Simulation summary

Within r²SCAN, the Zn_Ga-Sn_In associate in InGaZnO4 in P2/m (row-ordered Ga/Zn, charge state 0, at the In site coordinated by 6 O (2.17–2.23 Å)) (remark: such values missed their lab check) is found to have an initial-state O 1s core-level shift ΔEB with respect to the perfect crystal for the atom at 4.0 Å from the defect centre of -0.58 eV.